{"formula": "decomposition of surface-bound H2 to 2 surface-bound hydrogen atoms on Ru(10-15) already carrying 11.8 O per nm²", "case": "in-plane cell area 1.35 nm²", "xc": "RPBE//rev-vdW-DF2", "remark": "not checked against measurements; the search may have missed a lower arrangement of the layer", "surface reaction energy ΔE, each adsorbate in its own cell [eV]": 0.06}
{"formula": "reaction MoCp(CO)2(NO)* → MoCp(CO)(NO)* + CO* on Mo(321)", "xc": "optB88-vdW//rev-vdW-DF2", "remark": "this method puts whole depositions too far uphill", "surface reaction energy ΔE, each adsorbate in its own cell [eV]": -0.18}